Simulation summary

a-In–Ga–Zn–O with cation ratio In:Ga:Zn = 10:1:1, O atom (bonded to 2 In and 1 Ga; 3.03 Å from the defect) at an O vacancy with one H 3.6 Å away (charge -1; as H on metal; the missing O was bonded to 3 In and 1 Zn; the metals nearest to the vacant site are In at 1.7 Å, In at 2.0 Å, In at 2.3 Å, In at 3.5 Å and In at 3.9 Å) / DFT-r2SCAN (remark: such values missed their lab check; a learned potential made the glass; it may ionize in a larger cell; metals trap two of the electrons, and in HSE06 such forms are almost never as stable as charge +1) / ¹⁷O QCC (C_Q): 4.32 MHz / η (EFG): 0.43
SnSe2 monolayer on a polar CuInP2Se6 monolayer, √3×√3 on 1×1 cells, rotated by 30°, the polar layer strained to fit, as the polar layer's dipole switches from away from SnSe2 to toward it / optB86b-vdW (remark: not checked against measurements; sensitive to the choice of valence shells) / total-energy change per area, ΔE_tot/A: -0.88 meV/Å^2